We ran r2SCAN on PtAl2 in Fm-3m (fluorite, under uniaxial compressive stress in the [111] direction) (remark: past the first instability in r2SCAN) and found that its relative volume change at 8% compressive strain is -2.8 %, its relative volume change at 10% compressive strain is -3.6 %, its relative volume change at 12% compressive strain is -4.5 %, its relative volume change at 14% compressive strain is -5.4 %, its relative volume change at 16% compressive strain is -6.4 % and its relative volume change at 18% compressive strain is -7.4 %.